Calculated properties

* a-SiCN:H with 39 at.% H (modeled as Si36N22C28H54), reaction Si-CH3 + HF → Si-F + CH4 of one molecule with one Si-CH3 bond, at one 1.85 Å Si–C linkage selected for a low-energy final state, target Si bonded to 2 N and 2 C, leaving C to 3 H and 1 Si, with Si–C–X angles of 108°, 110° and 114°: PBE0-D3(BJ) on r2SCAN+rVV10 geometries (remark: not checked against measurements; the glass is a bond-switching model) pre-reactive complex energy relative to the separated reactants (free molecule and empty glass) -0.04 eV